Computed values

Q: What does optB88-vdW give for the (11-20) RbBrF2 surface [R-3m] (6.8 Å thick film)?
A: The electron affinity (EA) is 2.96 eV.

Q: What does vdW-DF-cx give for a sheet of HPbOI?
A: The electron affinity (EA) is 3.18 eV.

Task: estimate the DFT (PBEsol) result for the (001) ZnVO3 surface [P-1] (10.0 Å thick film).
Answer: electron affinity (EA) 4.58 eV

Task: estimate the r2SCAN meta-GGA result for the (010) Ta2VO6 surface [C2/m] (3.7 Å thick film).
Answer: electron affinity (EA) 3.55 eV